Within DFT (r2SCAN), W9Re in P4/mmm is found to have a theoretical band gap of 0.00 eV.